one-shot HSE06 on r2SCAN+rVV10 orbitals and geometries gives a free-standing (011) film of 8 cation layers cut from polar orthorhombic (Pca21) Hf0.5Zr0.5O2 (polar axis c, Hf and Zr in alternate planes, with 1 HCl taken up on each face per 37 Å² cell) (remark: not checked against measurements; it may have no barrier to the lower form; sensitive to the arrangement of H; only metastable; the k-mesh can miss a band edge) an E$_{ea}$ (positively polarised face) of 2.89 eV.